Relaxed structures from a DFT study of an adlayer of OH on Ir(100)

They can include metastable forms and reference structures, such as a clean host or a free molecule. Learned potentials proposed many of the starting structures, and made any amorphous part.

A slab (H12Ir80O12), relaxed in rev-vdW-DF2 with the first 48 atoms held:
104
Lattice="10.9144 0 0 0 10.9144 0 0 0 22.5" pbc="T T F"
Ir 0 0 6
Ir 2.729 0 6
Ir 5.457 0 6
Ir 8.186 0 6
Ir 0 2.729 6
Ir 2.729 2.729 6
Ir 5.457 2.729 6
Ir 8.186 2.729 6
Ir 0 5.457 6
Ir 2.729 5.457 6
Ir 5.457 5.457 6
Ir 8.186 5.457 6
Ir 0 8.186 6
Ir 2.729 8.186 6
Ir 5.457 8.186 6
Ir 8.186 8.186 6
Ir 1.364 1.364 7.929
Ir 4.093 1.364 7.929
Ir 6.822 1.364 7.929
Ir 9.55 1.364 7.929
Ir 1.364 4.093 7.929
Ir 4.093 4.093 7.929
Ir 6.822 4.093 7.929
Ir 9.55 4.093 7.929
Ir 1.364 6.822 7.929
Ir 4.093 6.822 7.929
Ir 6.822 6.822 7.929
Ir 9.55 6.822 7.929
Ir 1.364 9.55 7.929
Ir 4.093 9.55 7.929
Ir 6.822 9.55 7.929
Ir 9.55 9.55 7.929
Ir 0 0 9.859
Ir 2.729 0 9.859
Ir 5.457 0 9.859
Ir 8.186 0 9.859
Ir 0 2.729 9.859
Ir 2.729 2.729 9.859
Ir 5.457 2.729 9.859
Ir 8.186 2.729 9.859
Ir 0 5.457 9.859
Ir 2.729 5.457 9.859
Ir 5.457 5.457 9.859
Ir 8.186 5.457 9.859
Ir 0 8.186 9.859
Ir 2.729 8.186 9.859
Ir 5.457 8.186 9.859
Ir 8.186 8.186 9.859
Ir 1.364 1.366 11.806
Ir 4.133 1.368 11.798
Ir 6.822 1.364 11.84
Ir 9.51 1.368 11.798
Ir 1.364 4.098 11.824
Ir 4.092 4.096 11.8
Ir 6.822 4.09 11.826
Ir 9.551 4.096 11.8
Ir 1.364 6.821 11.84
Ir 4.052 6.825 11.798
Ir 6.822 6.823 11.806
Ir 9.591 6.825 11.798
Ir 1.364 9.547 11.826
Ir 4.094 9.553 11.8
Ir 6.822 9.555 11.824
Ir 9.55 9.553 11.8
Ir 0.08 0.016 13.665
Ir 2.648 0.016 13.666
Ir 0.081 2.724 13.666
Ir 2.648 2.724 13.666
Ir 5.418 2.739 13.722
Ir 8.225 2.739 13.722
Ir 2.771 5.452 13.72
Ir 5.537 5.473 13.666
Ir 8.105 5.473 13.666
Ir 10.872 5.452 13.72
Ir 2.767 8.196 13.722
Ir 5.538 8.182 13.666
Ir 8.105 8.182 13.666
Ir 10.876 8.196 13.722
Ir 5.415 10.909 13.72
Ir 8.228 10.909 13.72
O 3.971 2.696 15.299
O 9.673 2.696 15.299
O 6.822 2.806 15.305
O 1.364 5.431 15.302
O 4.218 5.425 15.302
O 9.425 5.426 15.302
O 4.215 8.153 15.299
O 9.428 8.153 15.299
O 1.364 8.264 15.305
O 3.968 10.884 15.302
O 6.822 10.887 15.303
O 9.675 10.883 15.302
H 6.822 3.747 15.589
H 1.364 4.499 15.613
H 1.364 9.204 15.589
H 6.822 9.955 15.612
H 4.002 0.875 15.702
H 9.641 0.875 15.703
H 4.017 3.601 15.697
H 9.627 3.601 15.697
H 4.184 6.331 15.704
H 9.459 6.332 15.703
H 4.17 9.058 15.697
H 9.474 9.058 15.697

A slab (H14Ir80O14), relaxed in rev-vdW-DF2 with the first 48 atoms held:
108
Lattice="10.9144 0 0 0 10.9144 0 0 0 22.5" pbc="T T F"
Ir 0 0 6
Ir 2.729 0 6
Ir 5.457 0 6
Ir 8.186 0 6
Ir 0 2.729 6
Ir 2.729 2.729 6
Ir 5.457 2.729 6
Ir 8.186 2.729 6
Ir 0 5.457 6
Ir 2.729 5.457 6
Ir 5.457 5.457 6
Ir 8.186 5.457 6
Ir 0 8.186 6
Ir 2.729 8.186 6
Ir 5.457 8.186 6
Ir 8.186 8.186 6
Ir 1.364 1.364 7.929
Ir 4.093 1.364 7.929
Ir 6.822 1.364 7.929
Ir 9.55 1.364 7.929
Ir 1.364 4.093 7.929
Ir 4.093 4.093 7.929
Ir 6.822 4.093 7.929
Ir 9.55 4.093 7.929
Ir 1.364 6.822 7.929
Ir 4.093 6.822 7.929
Ir 6.822 6.822 7.929
Ir 9.55 6.822 7.929
Ir 1.364 9.55 7.929
Ir 4.093 9.55 7.929
Ir 6.822 9.55 7.929
Ir 9.55 9.55 7.929
Ir 0 0 9.859
Ir 2.729 0 9.859
Ir 5.457 0 9.859
Ir 8.186 0 9.859
Ir 0 2.729 9.859
Ir 2.729 2.729 9.859
Ir 5.457 2.729 9.859
Ir 8.186 2.729 9.859
Ir 0 5.457 9.859
Ir 2.729 5.457 9.859
Ir 5.457 5.457 9.859
Ir 8.186 5.457 9.859
Ir 0 8.186 9.859
Ir 2.729 8.186 9.859
Ir 5.457 8.186 9.859
Ir 8.186 8.186 9.859
Ir 1.355 1.372 11.809
Ir 4.094 1.366 11.808
Ir 6.831 1.372 11.807
Ir 9.551 1.363 11.84
Ir 1.369 4.09 11.817
Ir 4.092 4.098 11.809
Ir 6.815 4.09 11.816
Ir 9.549 4.096 11.824
Ir 1.355 6.81 11.807
Ir 4.092 6.827 11.804
Ir 6.83 6.81 11.806
Ir 9.551 6.833 11.835
Ir 1.334 9.551 11.79
Ir 4.094 9.551 11.797
Ir 6.853 9.55 11.789
Ir 9.552 9.556 11.853
Ir 0.013 2.726 13.707
Ir 2.741 2.712 13.719
Ir 5.443 2.712 13.717
Ir 8.167 2.722 13.706
Ir 0.007 5.466 13.702
Ir 2.738 5.482 13.699
Ir 5.449 5.481 13.696
Ir 8.175 5.463 13.699
Ir 0.069 8.195 13.711
Ir 2.822 8.199 13.67
Ir 5.366 8.197 13.672
Ir 8.122 8.195 13.705
Ir 0.069 10.911 13.712
Ir 2.821 10.904 13.664
Ir 5.366 10.901 13.665
Ir 8.118 10.91 13.71
O 6.67 0.04 15.303
O 1.371 2.706 15.337
O 4.094 2.726 15.313
O 9.543 2.681 15.324
O 6.804 2.788 15.338
O 1.375 5.442 15.337
O 9.545 5.415 15.33
O 6.81 5.536 15.341
O 9.549 8.148 15.294
O 1.518 8.174 15.312
O 6.684 8.23 15.307
O 1.521 10.889 15.307
O 9.549 10.867 15.297
O 4.097 5.366 15.367
H 1.518 0.881 15.707
H 9.546 0.856 15.701
H 6.768 1.883 15.736
H 1.383 3.621 15.716
H 9.536 3.592 15.713
H 4.101 3.66 15.658
H 6.802 4.628 15.737
H 9.534 6.33 15.71
H 1.379 6.357 15.713
H 6.726 7.317 15.694
H 1.515 9.089 15.694
H 9.544 9.058 15.688
H 6.678 10.047 15.699
H 4.105 6.241 15.805

A slab (H14Ir80O14), relaxed in rev-vdW-DF2 with the first 48 atoms held:
108
Lattice="10.9144 0 0 0 10.9144 0 0 0 22.5" pbc="T T F"
Ir 0 0 6
Ir 2.729 0 6
Ir 5.457 0 6
Ir 8.186 0 6
Ir 0 2.729 6
Ir 2.729 2.729 6
Ir 5.457 2.729 6
Ir 8.186 2.729 6
Ir 0 5.457 6
Ir 2.729 5.457 6
Ir 5.457 5.457 6
Ir 8.186 5.457 6
Ir 0 8.186 6
Ir 2.729 8.186 6
Ir 5.457 8.186 6
Ir 8.186 8.186 6
Ir 1.364 1.364 7.929
Ir 4.093 1.364 7.929
Ir 6.822 1.364 7.929
Ir 9.55 1.364 7.929
Ir 1.364 4.093 7.929
Ir 4.093 4.093 7.929
Ir 6.822 4.093 7.929
Ir 9.55 4.093 7.929
Ir 1.364 6.822 7.929
Ir 4.093 6.822 7.929
Ir 6.822 6.822 7.929
Ir 9.55 6.822 7.929
Ir 1.364 9.55 7.929
Ir 4.093 9.55 7.929
Ir 6.822 9.55 7.929
Ir 9.55 9.55 7.929
Ir 0 0 9.859
Ir 2.729 0 9.859
Ir 5.457 0 9.859
Ir 8.186 0 9.859
Ir 0 2.729 9.859
Ir 2.729 2.729 9.859
Ir 5.457 2.729 9.859
Ir 8.186 2.729 9.859
Ir 0 5.457 9.859
Ir 2.729 5.457 9.859
Ir 5.457 5.457 9.859
Ir 8.186 5.457 9.859
Ir 0 8.186 9.859
Ir 2.729 8.186 9.859
Ir 5.457 8.186 9.859
Ir 8.186 8.186 9.859
Ir 6.81 1.348 11.816
Ir 9.557 1.332 11.816
Ir 1.351 1.387 11.817
Ir 4.101 1.375 11.823
Ir 1.362 4.096 11.831
Ir 6.807 4.095 11.805
Ir 9.563 4.083 11.804
Ir 1.353 6.805 11.816
Ir 4.1 6.79 11.816
Ir 6.809 6.844 11.817
Ir 9.558 6.832 11.823
Ir 4.106 9.54 11.804
Ir 1.35 9.553 11.805
Ir 6.819 9.553 11.831
Ir 4.09 4.081 11.851
Ir 9.547 9.538 11.851
Ir 8.189 2.817 13.65
Ir 2.732 8.274 13.65
Ir 5.464 2.728 13.682
Ir 10.892 2.721 13.675
Ir 5.468 5.446 13.68
Ir 8.192 5.369 13.653
Ir 10.896 5.444 13.678
Ir 0.007 8.185 13.682
Ir 5.435 8.179 13.675
Ir 2.735 10.826 13.653
Ir 0.011 10.903 13.68
Ir 5.439 10.901 13.678
Ir 8.184 0.053 13.754
Ir 2.726 2.685 13.754
Ir 2.727 5.511 13.754
Ir 8.183 8.142 13.754
O 2.695 1.199 15.26
O 8.131 1.545 15.256
O 2.72 4.099 15.284
O 8.153 6.656 15.26
O 2.674 7.002 15.256
O 8.178 9.556 15.284
O 0.117 0.044 15.649
H 7.215 1.661 15.641
O 0.038 5.398 15.643
O 5.575 5.502 15.649
H 1.758 7.118 15.641
O 5.494 10.856 15.643
H 1.789 1.106 15.66
O 5.62 2.681 15.667
O 0.01 2.754 15.653
H 1.829 4.127 15.713
H 7.246 6.563 15.659
O 0.162 8.138 15.667
O 5.468 8.212 15.653
H 7.287 9.583 15.713
H 10.636 4.503 15.937
H 5.179 9.96 15.938
H 10.54 1.912 15.996
H 5.038 1.961 16.003
H 5.502 4.572 15.985
H 5.085 7.369 15.996
H 10.495 7.417 16.002
H 0.044 10.028 15.984

A slab (H14Ir80O14), relaxed in rev-vdW-DF2 with the first 48 atoms held:
108
Lattice="10.9144 0 0 0 10.9144 0 0 0 22.5" pbc="T T F"
Ir 0 0 6
Ir 2.729 0 6
Ir 5.457 0 6
Ir 8.186 0 6
Ir 0 2.729 6
Ir 2.729 2.729 6
Ir 5.457 2.729 6
Ir 8.186 2.729 6
Ir 0 5.457 6
Ir 2.729 5.457 6
Ir 5.457 5.457 6
Ir 8.186 5.457 6
Ir 0 8.186 6
Ir 2.729 8.186 6
Ir 5.457 8.186 6
Ir 8.186 8.186 6
Ir 1.364 1.364 7.929
Ir 4.093 1.364 7.929
Ir 6.822 1.364 7.929
Ir 9.55 1.364 7.929
Ir 1.364 4.093 7.929
Ir 4.093 4.093 7.929
Ir 6.822 4.093 7.929
Ir 9.55 4.093 7.929
Ir 1.364 6.822 7.929
Ir 4.093 6.822 7.929
Ir 6.822 6.822 7.929
Ir 9.55 6.822 7.929
Ir 1.364 9.55 7.929
Ir 4.093 9.55 7.929
Ir 6.822 9.55 7.929
Ir 9.55 9.55 7.929
Ir 0 0 9.859
Ir 2.729 0 9.859
Ir 5.457 0 9.859
Ir 8.186 0 9.859
Ir 0 2.729 9.859
Ir 2.729 2.729 9.859
Ir 5.457 2.729 9.859
Ir 8.186 2.729 9.859
Ir 0 5.457 9.859
Ir 2.729 5.457 9.859
Ir 5.457 5.457 9.859
Ir 8.186 5.457 9.859
Ir 0 8.186 9.859
Ir 2.729 8.186 9.859
Ir 5.457 8.186 9.859
Ir 8.186 8.186 9.859
Ir 1.362 1.362 11.832
Ir 4.078 1.376 11.813
Ir 6.823 1.365 11.81
Ir 9.565 1.374 11.802
Ir 1.379 4.082 11.813
Ir 4.095 4.095 11.832
Ir 6.807 4.084 11.802
Ir 9.549 4.092 11.81
Ir 1.377 6.836 11.81
Ir 4.095 6.808 11.829
Ir 6.81 6.838 11.803
Ir 9.549 6.815 11.803
Ir 4.08 9.535 11.81
Ir 9.562 9.534 11.803
Ir 1.362 9.563 11.829
Ir 6.822 9.557 11.803
Ir 2.781 0.002 13.708
Ir 2.729 2.729 13.71
Ir 5.484 2.721 13.721
Ir 8.186 2.729 13.732
Ir 10.888 2.736 13.721
Ir 2.676 5.455 13.708
Ir 5.509 5.46 13.702
Ir 8.276 5.465 13.665
Ir 10.821 5.461 13.673
Ir 2.729 8.186 13.697
Ir 5.473 8.2 13.695
Ir 8.186 8.186 13.694
Ir 10.899 8.172 13.695
Ir 5.55 10.911 13.673
Ir 8.095 10.907 13.665
Ir 10.862 10.912 13.702
O 4.223 0.042 15.3
O 9.418 0.039 15.288
O 1.352 2.688 15.325
O 9.539 2.69 15.312
O 4.105 2.769 15.324
O 6.833 2.767 15.312
O 1.234 5.416 15.3
O 6.953 5.419 15.288
O 4.097 5.523 15.307
O 1.356 8.112 15.332
O 4.101 8.26 15.332
O 1.36 10.849 15.307
O 6.83 8.029 15.376
O 9.542 8.343 15.376
H 9.511 1.752 15.643
H 6.861 3.706 15.643
H 1.355 0.835 15.715
H 4.135 1.86 15.715
H 1.322 3.598 15.716
H 4.102 4.622 15.715
H 1.276 6.327 15.69
H 6.909 6.331 15.685
H 4.105 7.348 15.721
H 1.352 9.024 15.721
H 4.181 10.045 15.69
H 9.463 10.041 15.685
H 9.536 7.48 15.836
H 6.836 8.892 15.837

A slab (H14Ir80O14), relaxed in rev-vdW-DF2 with the first 48 atoms held:
108
Lattice="10.9144 0 0 0 10.9144 0 0 0 22.5" pbc="T T F"
Ir 0 0 6
Ir 2.729 0 6
Ir 5.457 0 6
Ir 8.186 0 6
Ir 0 2.729 6
Ir 2.729 2.729 6
Ir 5.457 2.729 6
Ir 8.186 2.729 6
Ir 0 5.457 6
Ir 2.729 5.457 6
Ir 5.457 5.457 6
Ir 8.186 5.457 6
Ir 0 8.186 6
Ir 2.729 8.186 6
Ir 5.457 8.186 6
Ir 8.186 8.186 6
Ir 1.364 1.364 7.929
Ir 4.093 1.364 7.929
Ir 6.822 1.364 7.929
Ir 9.55 1.364 7.929
Ir 1.364 4.093 7.929
Ir 4.093 4.093 7.929
Ir 6.822 4.093 7.929
Ir 9.55 4.093 7.929
Ir 1.364 6.822 7.929
Ir 4.093 6.822 7.929
Ir 6.822 6.822 7.929
Ir 9.55 6.822 7.929
Ir 1.364 9.55 7.929
Ir 4.093 9.55 7.929
Ir 6.822 9.55 7.929
Ir 9.55 9.55 7.929
Ir 0 0 9.859
Ir 2.729 0 9.859
Ir 5.457 0 9.859
Ir 8.186 0 9.859
Ir 0 2.729 9.859
Ir 2.729 2.729 9.859
Ir 5.457 2.729 9.859
Ir 8.186 2.729 9.859
Ir 0 5.457 9.859
Ir 2.729 5.457 9.859
Ir 5.457 5.457 9.859
Ir 8.186 5.457 9.859
Ir 0 8.186 9.859
Ir 2.729 8.186 9.859
Ir 5.457 8.186 9.859
Ir 8.186 8.186 9.859
Ir 9.549 1.348 11.835
Ir 1.353 1.387 11.817
Ir 4.11 1.395 11.816
Ir 6.816 1.361 11.813
Ir 1.35 4.097 11.834
Ir 4.069 4.1 11.832
Ir 6.806 4.099 11.812
Ir 9.544 4.078 11.83
Ir 1.338 6.81 11.818
Ir 4.069 6.811 11.77
Ir 6.839 6.828 11.79
Ir 6.827 9.544 11.811
Ir 9.567 9.535 11.834
Ir 1.362 9.556 11.808
Ir 4.116 9.563 11.805
Ir 9.548 6.811 11.853
Ir 5.426 5.451 13.626
Ir 5.441 8.232 13.638
Ir 2.756 8.284 13.644
Ir 8.176 2.713 13.739
Ir 10.905 2.717 13.68
Ir 5.435 2.758 13.674
Ir 8.149 5.428 13.747
Ir 10.902 5.448 13.689
Ir 2.729 5.503 13.735
Ir 0.022 8.184 13.691
Ir 8.173 8.198 13.746
Ir 2.759 10.834 13.656
Ir 0.027 10.898 13.68
Ir 5.445 10.91 13.683
Ir 8.217 10.901 13.733
Ir 2.727 2.667 13.752
O 5.449 6.844 15.249
O 2.718 1.182 15.284
O 8.114 1.339 15.281
O 2.755 4.089 15.303
O 8.052 4.056 15.3
O 8.137 6.815 15.289
O 2.738 7 15.271
O 8.133 9.561 15.318
H 7.183 1.203 15.634
H 7.11 3.906 15.631
H 7.208 6.823 15.643
O 0.155 0.058 15.657
O 5.756 0.051 15.671
H 1.806 1.057 15.669
O 0.021 2.754 15.654
O 5.597 3.027 15.665
H 1.864 4.1 15.731
O 0.029 5.409 15.654
H 4.547 6.873 15.661
H 1.837 7.144 15.682
O 0.212 8.126 15.676
H 7.219 9.685 15.685
H 10.614 1.883 15.994
H 4.762 3.439 15.974
H 10.58 4.535 15.953
H 10.583 7.371 16.004
H 0.083 10.046 15.998
H 4.983 0.479 16.092

A slab (H16Ir80O16), relaxed in rev-vdW-DF2 with the first 48 atoms held:
112
Lattice="10.9144 0 0 0 10.9144 0 0 0 22.5" pbc="T T F"
Ir 0 0 6
Ir 2.729 0 6
Ir 5.457 0 6
Ir 8.186 0 6
Ir 0 2.729 6
Ir 2.729 2.729 6
Ir 5.457 2.729 6
Ir 8.186 2.729 6
Ir 0 5.457 6
Ir 2.729 5.457 6
Ir 5.457 5.457 6
Ir 8.186 5.457 6
Ir 0 8.186 6
Ir 2.729 8.186 6
Ir 5.457 8.186 6
Ir 8.186 8.186 6
Ir 1.364 1.364 7.929
Ir 4.093 1.364 7.929
Ir 6.822 1.364 7.929
Ir 9.55 1.364 7.929
Ir 1.364 4.093 7.929
Ir 4.093 4.093 7.929
Ir 6.822 4.093 7.929
Ir 9.55 4.093 7.929
Ir 1.364 6.822 7.929
Ir 4.093 6.822 7.929
Ir 6.822 6.822 7.929
Ir 9.55 6.822 7.929
Ir 1.364 9.55 7.929
Ir 4.093 9.55 7.929
Ir 6.822 9.55 7.929
Ir 9.55 9.55 7.929
Ir 0 0 9.859
Ir 2.729 0 9.859
Ir 5.457 0 9.859
Ir 8.186 0 9.859
Ir 0 2.729 9.859
Ir 2.729 2.729 9.859
Ir 5.457 2.729 9.859
Ir 8.186 2.729 9.859
Ir 0 5.457 9.859
Ir 2.729 5.457 9.859
Ir 5.457 5.457 9.859
Ir 8.186 5.457 9.859
Ir 0 8.186 9.859
Ir 2.729 8.186 9.859
Ir 5.457 8.186 9.859
Ir 8.186 8.186 9.859
Ir 4.094 1.349 11.825
Ir 9.551 1.349 11.824
Ir 1.355 1.364 11.813
Ir 6.812 1.365 11.813
Ir 1.355 4.093 11.813
Ir 4.094 4.078 11.825
Ir 6.812 4.093 11.813
Ir 9.55 4.077 11.824
Ir 1.355 6.821 11.813
Ir 4.094 6.807 11.825
Ir 6.812 6.822 11.813
Ir 9.551 6.806 11.824
Ir 1.355 9.55 11.813
Ir 4.094 9.535 11.825
Ir 9.55 9.535 11.824
Ir 6.812 9.551 11.813
Ir 2.734 0.018 13.731
Ir 8.191 0.017 13.73
Ir 2.735 2.746 13.731
Ir 5.452 2.711 13.672
Ir 8.191 2.745 13.73
Ir 10.909 2.709 13.671
Ir 5.452 5.439 13.672
Ir 10.909 5.438 13.67
Ir 2.734 5.475 13.73
Ir 8.191 5.474 13.73
Ir 2.734 8.204 13.73
Ir 5.452 8.168 13.672
Ir 8.191 8.203 13.73
Ir 10.909 8.166 13.671
Ir 5.452 10.896 13.672
Ir 10.909 10.895 13.67
O 2.698 1.391 15.289
O 8.156 1.389 15.289
O 2.697 4.119 15.289
O 8.158 4.118 15.289
O 2.698 6.848 15.289
O 8.155 6.847 15.289
O 2.697 9.577 15.289
O 8.158 9.575 15.289
H 1.785 1.459 15.676
H 7.243 1.453 15.676
O 0.094 2.649 15.654
O 5.55 2.657 15.655
H 1.784 4.187 15.675
H 7.246 4.182 15.677
O 0.093 5.379 15.654
O 5.55 5.384 15.655
H 1.786 6.916 15.676
H 7.243 6.911 15.677
O 0.094 8.106 15.654
O 5.55 8.113 15.655
H 1.784 9.644 15.675
H 7.246 9.639 15.677
O 0.093 10.835 15.654
O 5.55 10.841 15.655
H 5.097 1.837 15.968
H 10.555 1.828 15.964
H 5.102 4.561 15.966
H 10.551 4.56 15.965
H 5.097 7.293 15.968
H 10.555 7.285 15.964
H 5.102 10.018 15.966
H 10.552 10.017 15.965

A slab (H16Ir80O16), relaxed in rev-vdW-DF2 with the first 48 atoms held:
112
Lattice="10.9144 0 0 0 10.9144 0 0 0 22.5" pbc="T T F"
Ir 0 0 6
Ir 2.729 0 6
Ir 5.457 0 6
Ir 8.186 0 6
Ir 0 2.729 6
Ir 2.729 2.729 6
Ir 5.457 2.729 6
Ir 8.186 2.729 6
Ir 0 5.457 6
Ir 2.729 5.457 6
Ir 5.457 5.457 6
Ir 8.186 5.457 6
Ir 0 8.186 6
Ir 2.729 8.186 6
Ir 5.457 8.186 6
Ir 8.186 8.186 6
Ir 1.364 1.364 7.929
Ir 4.093 1.364 7.929
Ir 6.822 1.364 7.929
Ir 9.55 1.364 7.929
Ir 1.364 4.093 7.929
Ir 4.093 4.093 7.929
Ir 6.822 4.093 7.929
Ir 9.55 4.093 7.929
Ir 1.364 6.822 7.929
Ir 4.093 6.822 7.929
Ir 6.822 6.822 7.929
Ir 9.55 6.822 7.929
Ir 1.364 9.55 7.929
Ir 4.093 9.55 7.929
Ir 6.822 9.55 7.929
Ir 9.55 9.55 7.929
Ir 0 0 9.859
Ir 2.729 0 9.859
Ir 5.457 0 9.859
Ir 8.186 0 9.859
Ir 0 2.729 9.859
Ir 2.729 2.729 9.859
Ir 5.457 2.729 9.859
Ir 8.186 2.729 9.859
Ir 0 5.457 9.859
Ir 2.729 5.457 9.859
Ir 5.457 5.457 9.859
Ir 8.186 5.457 9.859
Ir 0 8.186 9.859
Ir 2.729 8.186 9.859
Ir 5.457 8.186 9.859
Ir 8.186 8.186 9.859
Ir 1.364 1.374 11.813
Ir 4.093 1.355 11.813
Ir 6.822 1.374 11.813
Ir 9.55 1.355 11.813
Ir 1.364 4.103 11.813
Ir 4.093 4.083 11.813
Ir 6.822 4.103 11.812
Ir 9.55 4.083 11.813
Ir 1.364 6.831 11.813
Ir 4.093 6.812 11.813
Ir 6.822 6.831 11.812
Ir 9.55 6.812 11.813
Ir 4.093 9.54 11.813
Ir 9.55 9.54 11.813
Ir 1.365 9.56 11.813
Ir 6.821 9.56 11.813
Ir 0 0.001 13.702
Ir 2.728 0 13.7
Ir 5.457 0 13.701
Ir 8.186 0 13.701
Ir 0.001 2.729 13.701
Ir 2.729 2.729 13.701
Ir 5.457 2.728 13.701
Ir 8.186 2.729 13.701
Ir 0 5.457 13.701
Ir 2.729 5.457 13.701
Ir 5.458 5.457 13.701
Ir 8.185 5.457 13.701
Ir 0 8.186 13.701
Ir 2.729 8.186 13.701
Ir 5.458 8.186 13.701
Ir 8.185 8.186 13.701
O 4.092 0.088 15.336
O 9.55 0.087 15.337
O 1.365 2.642 15.337
O 6.821 2.64 15.337
O 4.093 2.816 15.337
O 9.55 2.817 15.337
O 1.365 5.37 15.337
O 6.821 5.37 15.337
O 4.094 5.544 15.336
O 9.55 5.545 15.337
O 1.365 8.099 15.337
O 6.822 8.099 15.337
O 4.092 8.272 15.336
O 9.55 8.274 15.336
O 1.365 10.828 15.337
O 6.822 10.828 15.337
H 1.364 0.821 15.733
H 6.821 0.821 15.733
H 4.093 1.908 15.733
H 9.55 1.911 15.735
H 6.822 3.547 15.734
H 1.365 3.55 15.733
H 4.093 4.637 15.733
H 9.55 4.638 15.733
H 1.366 6.278 15.734
H 6.821 6.278 15.733
H 4.093 7.364 15.732
H 9.55 7.366 15.733
H 1.365 9.007 15.733
H 6.822 9.008 15.733
H 4.092 10.095 15.734
H 9.551 10.093 15.733

A slab (H16Ir80O16), relaxed in rev-vdW-DF2 with the first 48 atoms held:
112
Lattice="10.9144 0 0 0 10.9144 0 0 0 22.5" pbc="T T F"
Ir 0 0 6
Ir 2.729 0 6
Ir 5.457 0 6
Ir 8.186 0 6
Ir 0 2.729 6
Ir 2.729 2.729 6
Ir 5.457 2.729 6
Ir 8.186 2.729 6
Ir 0 5.457 6
Ir 2.729 5.457 6
Ir 5.457 5.457 6
Ir 8.186 5.457 6
Ir 0 8.186 6
Ir 2.729 8.186 6
Ir 5.457 8.186 6
Ir 8.186 8.186 6
Ir 1.364 1.364 7.929
Ir 4.093 1.364 7.929
Ir 6.822 1.364 7.929
Ir 9.55 1.364 7.929
Ir 1.364 4.093 7.929
Ir 4.093 4.093 7.929
Ir 6.822 4.093 7.929
Ir 9.55 4.093 7.929
Ir 1.364 6.822 7.929
Ir 4.093 6.822 7.929
Ir 6.822 6.822 7.929
Ir 9.55 6.822 7.929
Ir 1.364 9.55 7.929
Ir 4.093 9.55 7.929
Ir 6.822 9.55 7.929
Ir 9.55 9.55 7.929
Ir 0 0 9.859
Ir 2.729 0 9.859
Ir 5.457 0 9.859
Ir 8.186 0 9.859
Ir 0 2.729 9.859
Ir 2.729 2.729 9.859
Ir 5.457 2.729 9.859
Ir 8.186 2.729 9.859
Ir 0 5.457 9.859
Ir 2.729 5.457 9.859
Ir 5.457 5.457 9.859
Ir 8.186 5.457 9.859
Ir 0 8.186 9.859
Ir 2.729 8.186 9.859
Ir 5.457 8.186 9.859
Ir 8.186 8.186 9.859
Ir 1.372 1.357 11.823
Ir 4.096 1.367 11.835
Ir 6.823 1.363 11.818
Ir 9.561 1.369 11.821
Ir 1.357 4.088 11.825
Ir 4.089 4.095 11.815
Ir 6.82 4.099 11.816
Ir 9.548 4.096 11.811
Ir 1.36 6.817 11.806
Ir 4.089 6.822 11.806
Ir 6.817 6.824 11.808
Ir 9.545 6.824 11.806
Ir 1.382 9.557 11.808
Ir 4.111 9.561 11.814
Ir 6.837 9.561 11.809
Ir 9.564 9.561 11.813
Ir 5.488 0 13.677
Ir 8.209 0.007 13.668
Ir 2.715 2.712 13.744
Ir 5.458 2.716 13.736
Ir 8.178 2.733 13.713
Ir 10.903 2.694 13.749
Ir 2.719 5.467 13.695
Ir 5.453 5.471 13.695
Ir 8.188 5.468 13.709
Ir 10.899 5.455 13.71
Ir 2.713 8.196 13.694
Ir 5.441 8.199 13.694
Ir 8.162 8.225 13.699
Ir 10.904 8.196 13.683
Ir 0.028 10.898 13.678
Ir 2.755 10.913 13.68
O 9.507 2.644 15.289
O 4.092 2.747 15.3
O 1.348 2.777 15.31
O 6.829 2.788 15.296
O 4.084 5.445 15.321
O 1.357 5.45 15.317
O 6.811 5.463 15.316
O 9.541 5.514 15.292
O 1.33 8.136 15.312
O 4.057 8.15 15.315
O 6.78 8.157 15.331
O 9.52 8.151 15.31
H 9.321 1.729 15.638
H 6.851 3.719 15.645
H 9.54 6.452 15.626
O 8.38 0.099 15.684
H 1.325 3.71 15.656
H 4.093 3.675 15.653
H 1.342 6.368 15.698
H 4.076 6.36 15.704
H 6.809 6.38 15.699
H 1.226 9.028 15.736
H 3.961 9.041 15.739
O 0.168 10.718 15.681
O 2.886 10.783 15.667
O 5.631 10.783 15.672
H 6.634 9.041 15.754
H 9.49 9.029 15.756
H 2.021 0.181 16.026
H 4.771 0.198 16.03
H 7.465 0.279 16.019
H 10.198 0.001 16.067
